{"formula": "AlN (aluminum nitride)", "case": "substitutional titanium impurity at the aluminum site adjacent to a substitutional calcium impurity at the aluminum site, charge -1, spin 1/2, about Cs symmetry, nucleus: Ca with 5 N at 2.18 to 2.93 Å, part of the defect, 3.11 Å from the atom with the most spin", "xc": "PBEsol on HSE06 geometries", "remark": "the isotropic part lacks core polarization", "⁴³Ca Fermi contact coupling [MHz]": 0.10, "anisotropic ⁴³Ca hyperfine constant b (A∥ = a + 2b) [MHz]": -0.10}